Calculated properties

formula	symmetry	system	theory	remark	result
GaBrI2	Cm, No. 8	-	RS-DDH	-	theoretical electronic band gap 3.60 eV
ScPd2Si2	I4/mmm, No. 139	-	r²SCAN	-	near-Fermi-level density of states (DOS, window half-width ≈ 0.2 eV) 0.520 states/eV per atom
Cd4MgTe5	I-4m2, No. 119	-	r²SCAN	-	reciprocal of the direction-averaged inverse hole effective mass 0.268 m_e
Cr4Pd	Fmmm, No. 69	same cell size and shape as V4Pd	r²SCAN	without LO-TO splitting	ω_max(Γ) 269 cm-1